DFT results

tetragonal Sc6AlGaO (space group I-4m2)
functional: LDA
density of states within about 0.4 eV of the Fermi level: 0.988 states/eV per atom

CrPt5 (space group Pm)
functional: r2SCAN
density of states within about 0.4 eV of the Fermi level: 1.145 states/eV per atom
largest spin moment on one atom: 3.125 μB

monoclinic Mo6MnFeAl4C4 (space group Cm), uniaxially strained by +0.8% along [010]
functional: r2SCAN
density of states within about 0.4 eV of the Fermi level: 0.456 states/eV per atom
spin polarisation near the Fermi level: -17.20 %
largest spin moment on one atom: 2.246 μB

hexagonal CoAl6Ge2 (space group P-62m), P-62m site ordering, fraction of unlike pairs = 42%
functional: LAK
density of states within about 0.4 eV of the Fermi level: 0.350 states/eV per atom

trigonal ordered RhAl0.5In0.5 (space group P-3m1)
functional: MS2
density of states within about 0.4 eV of the Fermi level: 0.409 states/eV per atom

HfPd6Ag (space group Cmmm), Cmmm order
functional: r2SCAN
density of states within about 0.4 eV of the Fermi level: 0.768 states/eV per atom
energy relative to the P4/mmm order: 27.87 meV/atom

TiFeIrZn (space group F-43m), spins tetrahedral
functional: r2SCAN
density of states within about 0.4 eV of the Fermi level: 0.869 states/eV per atom
largest spin moment on one atom: 2.741 μB

hexagonal Sc3SnP2 (space group P63/mmc)
functional: HSE06
density of states within about 0.4 eV of the Fermi level: 0.216 states/eV per atom
shear modulus (Hill average): 58.55 GPa
Young's modulus (Hill average): 143.8 GPa
elastic constant C11: 155.2 GPa
elastic constant C12: 48.23 GPa
elastic constant C13: 55.58 GPa

MgPt2 (space group Pnma)
functional: LDA
density of states within about 0.4 eV of the Fermi level: 0.449 states/eV per atom

Sn6Pb5Si5 (space group P3m1)
functional: r2SCAN
density of states within about 0.4 eV of the Fermi level: 0.223 states/eV per atom

tetragonal ZrNbMn2 (space group I41/amd), AFM, alternating (110) planes
functional: BEEF-vdW
density of states within about 0.4 eV of the Fermi level: 0.886 states/eV per atom
largest spin moment on one atom: 0.000 μB

trigonal RaIrPtO6 (space group P-31c)
functional: GAM
density of states within about 0.4 eV of the Fermi level: 0.360 states/eV per atom
spin polarisation near the Fermi level: -11.80 %
largest spin moment on one atom: 1.253 μB